GGA-PBEsol run on (0 0 1) germanium-I surface, slab thickness 7.1 Å, H-passivated finished: centre-to-centre vertical distance between the film's highest and lowest atoms other than hydrogen = 5.587 angstrom, closest contact distance among atoms other than hydrogen = 2.441 angstrom
GGA-PBEsol run on (11-20) hexagonal diamond elemental silicon surface (P6_3/mmc), slab thickness 5.7 Å, H-passivated finished: centre-to-centre vertical distance between the film's highest and lowest atoms other than hydrogen = 3.798 angstrom, closest contact distance among atoms other than hydrogen = 2.344 angstrom
GGA-PBEsol run on (0001) rhombohedral ordered Si0.5Ge0.5 surface (R-3m), slab thickness 6.4 Å, H-passivated finished: centre-to-centre vertical distance between the film's highest and lowest atoms other than hydrogen = 3.873 angstrom, closest contact distance among atoms other than hydrogen = 2.338 angstrom